## Mo(C₆H₆)₂/SiH₂I₂ thermal ALD of Mo₅Si₃ (Mo(C₆H₆)₂ dosed first) on Si-terminated Mo₅Si₃(110), doses: 10 Pa for 2 s then 100 Pa for 10 s, with 5 s purges
a mean-field microkinetic model on rev-vdW-DF2 (worse than guessing on published processes) results
remark: this model missed its lab check; the model has no sink for the precursor's carbon, so any that stays limits growth; some by-products' volatility is assumed; no growth of Mo5Si3, with solid SiC favoured; that may be false, as this functional puts deposition too far uphill; the lack of growth may be false, as a ligand can't leave in the model
net Mo growth per cycle (200 °C): 0.00 atoms/nm²
net Si growth per cycle (200 °C): 0.00 atoms/nm²
net Mo growth per cycle (300 °C): 0.00 atoms/nm²
net Si growth per cycle (300 °C): 0.00 atoms/nm²

## thermal ALD of MoSi2 on Mo/Si-terminated tetragonal MoSi2(110) from Mo(N(CH3)2)4, then SiH2I2, doses: 10 Pa for 2 s then 100 Pa for 10 s, with 5 s purges
a mean-field microkinetic model on rev-vdW-DF2 (worse than guessing on published processes) results
remark: this model missed its lab check; growth from the precursor alone may be false; the model has no sink for the precursor's carbon, so any that stays limits growth; some by-products' volatility is assumed; saturation is unsure, as dense layers rebuild the surface; unlimited, CVD-like growth from an endless supply of gas, with solid C favoured; the precursor alone deposits more if its residues can form a compound; not yet steady
net Mo growth per cycle (300 °C): 0.96 atoms/nm²
net Si growth per cycle (300 °C): 1.9 atoms/nm²

## thermal ALD of Mo on Mo(111) using MoO₂Cl₂ and Al(CH₃)₃, doses: 10 Pa for 2 s then 100 Pa for 10 s, with 5 s purges
a mean-field microkinetic model on r2SCAN+rVV10//rev-vdW-DF2 (worse than guessing on published processes) results
remark: this model missed its lab check; a real surface may go on oxidising; no growth of Mo, with solid Al2O3 favoured; that may be false, as this functional puts deposition too far uphill
net Mo growth per cycle (300 °C): 0.00 atoms/nm²
net Mo growth per cycle (400 °C): 0.00 atoms/nm²

## thermal ALD of Mo3Si on Si-terminated Mo3Si(110) from Mo((CH3)3CN)2(N(CH3)2)2, then SiH3N(CH3)2, doses: 10 Pa for 2 s then 100 Pa for 10 s, with 5 s purges
a mean-field microkinetic model on r2SCAN+rVV10//rev-vdW-DF2 (worse than guessing on published processes) results
remark: this model missed its lab check; growth from the precursor alone may be false; the model has no sink for the precursor's carbon, so any that stays limits growth; saturation is unsure, as dense layers rebuild the surface; self-limited growth, off the film's composition, with solid C favoured
net Mo growth per cycle (400 °C): 16 atoms/nm²
net Si growth per cycle (400 °C): 32 atoms/nm²